Calculated properties

Within HSE, a (112̄0)-oriented slab of LaAuGe (roughly 9 angstroms thick, using the ordered phase's crystallographic axes) is found to have a density of electronic states g(E) within roughly 0.2 eV on either side of the Fermi level of 0.465 states/eV per atom.
the Sc₄O₅(001) surface in I4/m (film thickness 4.3 Å) was studied in r²SCAN, where its nearest-neighbor distance averaged over all atoms equals 2.093 angstrom, its distance between the top and bottom atomic planes of the slab equals 2.705 angstrom and its shortest nearest-neighbor distance equals 2.075 angstrom.
the GaAl₂BP₄(112̄0) surface in P3m1 (film thickness 3.7 Å) was studied in HSE03, where its EA equals 3.75 eV.
BeMg₃S₄ in I4̄2m was studied in r²SCAN, where its calculated band gap equals 3.99 eV.
Within MACE-MPA-0 (machine-learned potential), an In atom occupying a Ga lattice site (In_Ga) (site 5 of 7) in Ga₇P₃As₃Sb in R3m (site fraction 1/21) is found to have a substitution energy E_sub of 0.27 eV.
Within HSEsol, a W atom occupying a vanadium lattice site (W_V) in V₂MoB₆ in P6/mmm (site fraction 1/6) is found to have a density of electronic states g(E) within roughly 0.4 eV on either side of the Fermi level of 0.312 states/eV per atom.
The (110) surface of TlPS3 in Immm (10.2 Å film) was studied in r²SCAN, where its EA equals 3.77 eV.
the PtNi₂Si₃(112̄0) surface in R3m (film thickness 5.6 Å) was studied in HSE, where its density of electronic states g(E) within roughly 0.2 eV on either side of the Fermi level equals 0.279 states/eV per atom.
Al₂Se₂Te in I4₁md was studied in WC, where its reciprocal of the direction-averaged inverse hole effective mass equals 1.502 mₑ.
Within MACE-MPA-0 (machine-learned potential), the (11-20) surface of BaPdSbO6 in P312 (7.9 Å film) is found to have a surface energy γ of 0.87 J m-2.
Within LDA, the Ti₂Ta₂Zn(100) surface in Fmmm (film thickness 5.2 Å) is found to have a vacuum work function of 3.36 eV.
Within BEEF-vdW, a Nb atom occupying a Sb lattice site (Nb_Sb) in famatinite Cu₃SbS₄ in I4̄2m (site fraction 1/4) (remark: doubtful: the average over energy may be far from the value at the Fermi level itself, and can even change the other way) is found to have a density of electronic states g(E) within roughly 0.4 eV on either side of the Fermi level of 0.296 states/eV per atom.
the GaB₃N₃P(112̄0) surface in P3m1 (film thickness 7.2 Å) was studied in WC, where its E_vac − E_VBM equals 4.71 eV.
the ordered RbCl₀.₈I₀.₂(100) surface in C2/m (film thickness 20.5 Å) was studied in HSE12s, where its E_vac − E_VBM equals 4.94 eV.
Neutral interstitial Ag (Agᵢ) in Au₅AgSi in P4/mmm (28-atom supercell, referenced to the pure elements) was studied in HSE (remark: doubtful: it includes the strain energy of another functional's geometry), where its formation energy equals 0.83 eV.
Within HSE12, a (111)-oriented slab of Cr₂Pt₆B (≈14-Å-thick layer with the outermost Cr substituted by V, indices in the ordered crystal's lattice basis) is found to have a calculated band gap of 0.00 eV.
Within N12-SX, the CsHSe(110) surface in P2₁/m (film thickness 10.8 Å) is found to have a calculated lowest direct band-gap energy E_dir of 3.541 eV.
The neutral H interstitial (Hᵢ) in Ag₃GaAl₂ in Pmmn (24-atom supercell, referenced to the pure elements) was studied in GGA-PBEsol, where its formation energy equals 0.79 eV.
the ordered In₀.₂₅Al₀.₇₅As₀.₇₅Sb₀.₂₅(010) surface in Cm (film thickness 4.2 Å) was studied in PET-MAD-S 1.6+D3(BJ) (machine-learned potential), where its surface energy γ equals 0.68 J m-2.
Co₃Si in I4/mcm was studied in HSEsol, where its density of electronic states g(E) within roughly 0.2 eV on either side of the Fermi level equals 0.259 states/eV per atom, its DOS spin polarization near E_F equals -20.77 % and its highest spin magnetic moment among all atomic sites equals 1.754 μB.
Sc₆TeS₄ in C2/m was studied in r²SCAN, where its K_0 equals 88 GPa.
ordered TiI₂.₅Br₀.₅ in Amm2 was studied in r2SCAN+D3(BJ), where its crystallographic density D_x equals 4.854 g/cm³, its nearest-neighbor distance averaged over all atoms equals 2.699 angstrom, its cell parameter a equals 6.341 angstrom, its b lattice parameter equals 12.44 angstrom, its c equals 7.028 angstrom and its mean interatomic distance between titanium and its 8 nearest neighbouring atoms equals 2.857 angstrom.
Within r²SCAN, the (100) surface of Ba2CrO3F in P4/nmm (5.9 Å film) is found to have a net spin moment of 0.43 μB/atom.
The (010) surface of Ag2SnSe2Te in Cmc21 (3.8 Å film) was studied in HISS, where its calculated lowest direct band-gap energy E_dir equals 2.118 eV.
An As atom occupying a vanadium lattice site (As_V) in D022 VAl₃ (site fraction 1/9) was studied in r²SCAN, where its density of electronic states g(E) within roughly 0.4 eV on either side of the Fermi level equals 0.312 states/eV per atom.
Within HSE, AgZnAlSe3 in P1 is found to have a K_0 of 58 GPa.
Within SG4, Sr₄Pd₃Au₅Sn₂Ge₆ in Fmm2 is found to have a density of electronic states g(E) within roughly 0.4 eV on either side of the Fermi level of 0.464 states/eV per atom.
Within HSE03, an Au atom occupying an Ag lattice site (Au_Ag) in La₄Pt₃Ag in Pmm2 (site fraction 1/4) is found to have a density of electronic states g(E) within roughly 0.4 eV on either side of the Fermi level of 0.693 states/eV per atom.
Mn₃Cr₅Fe₃Si₅ in R3m was studied in OFR2 (remark: doubtful: the run may have ended in a false, metastable or unconverged electronic or spin state), where its density of electronic states g(E) within roughly 0.4 eV on either side of the Fermi level equals 0.872 states/eV per atom, its DOS spin polarization near E_F equals -19.72 % and its highest spin magnetic moment among all atomic sites equals 1.752 μB.
Ga substituting for Al in ZnAl2O4 spinel in Fd-3m (1 in 16) was studied in HISS, where its calculated width of the largest electronic gap close to E_F equals 7.121 eV and its calculated gap between the highest occupied and lowest unoccupied levels equals 7.121 eV.
CdSiPAs in I2₁2₁2₁ was studied in HSE, where its K_0 equals 76 GPa.
Ba₂ZnNSb in P2₁/m was studied in HSE, where its mean nearest-neighbour distance of Ba equals 2.729 angstrom.